Calculated properties

Calculations on diffusion of Zr-site vanadium via Zr vacancies in rock-salt zirconium mononitride in Fm-3m with DFT (r2SCAN) (remark: The lowest form has the vacancy as far from the guest as the definition allows, so they may repel, and be kept together only by the definition) yield a migration barrier for 3D diffusion of 3.90 eV and a max. ETS over solute jumps of 3.16 eV.

With r2SCAN with HSE06 band edges, we obtain for La incorporated on the Ca sublattice in monoclinic Ca2HfZrO6 in P2_1/c (remark: further charges may be stable) a number of unpaired electrons per defect of charge +1 of 0.00 and a number of unpaired electrons per defect of charge 0 of 1.

With DFT (r2SCAN), we obtain for the (10-11) surface of MnCo2Al4 in R-3m (ending in Al over Co, Al and Mn) a direction-averaged surface stress (tensile positive) of 0.5 N/m.

Calculations on the triclinic ordered Hf0.875Zr0.125O2(001) surface in P-1 (outermost layer 2 O, subsurface 2 Hf, 2 O, 2 O, 2 Hf, 2 O, 2 O and 2 Hf and, on the other side, outermost layer 2 O, subsurface 2 Hf, 2 O, 2 O and HfZr) with DFT (r2SCAN) yield an average surface energy of the two slab faces of 1.60 J/m^2, an occupied surface-state energy relative to the VBM of 0.18 eV and a mean surface stress (fxx + fyy)/2 (tension positive) of 1.7 N/m.

With r2SCAN with HSE06 band edges, we obtain for F incorporated on the O sublattice in monoclinic La3SbO3 in C2/m (lattice site 4i, frac. coords [0.31, 0, 0.59]) a number of unpaired electrons per defect of charge +1 of 0.00, a number of unpaired electrons per defect of charge 0 of 1 and a number of unpaired electrons per defect of charge -1 of 0.00.

With r2SCAN with HSE06 band edges, we obtain for Mo incorporated on the As sublattice in trigonal CaAs2O6 in P-31m a charge-state transition level (+/0) referenced to the VBM of 3.07 eV, a charge-state transition level (+/0) under the CBM of 2.64 eV, a charge-state transition level (0/-) referenced to the VBM of 4.67 eV and a charge-state transition level (0/-) under the CBM of 1.04 eV.

Calculations on O incorporated on the Te sublattice in tetragonal barium ditelluride in I4/mcm (at the allowed chemical potentials that minimize its formation energy) with r2SCAN+rVV10 with HSE06 band edges yield a formation energy E_f of the defect with charge 0 for a Fermi level at the top of the valence band of 1.63 eV, a formation energy E_f of the defect with charge -1 for a Fermi level at the top of the valence band of 2.59 eV and a formation energy E_f of the defect with charge -2 for a Fermi level at the top of the valence band of 3.25 eV.

With r2SCAN+rVV10, we obtain for monoclinic gallium(I) bromide in C2/m a cell volume per atom of 31 Å³ per atom.